Within r2SCAN molecular dynamics, one impact of a neutral 5 eV H atom on fluorinated monoclinic HfO2(-111), with 18.3 F per nm² (incident along the normal, aimed at a point 0.1 Å from the highest Hf atom, on a line that passes 0.54 Å from F 1.8 Å above the top and 0.10 Å from Hf at the top, slab at 0 K) (remark: not checked against measurements; one trajectory, not a mean) is found to have an exit angle of the scattered H from the surface normal of 50 degrees and a scattering angle of reflected H relative to the incident direction of 130 degrees.
One impact of a neutral 5 eV H atom on pristine molybdenum (110) surface (incident along the normal, on a line that passes 0.87 Å from Mo at the top and 0.84 Å from Mo 2.1 Å below the top, slab at 0 K) was studied in r2SCAN molecular dynamics (remark: not checked against measurements; one trajectory, not a mean; leaves out the loss to the electrons, which may be larger), where its exit angle of the scattered H from the surface normal equals 78 degrees and its scattering angle of reflected H relative to the incident direction equals 102 degrees.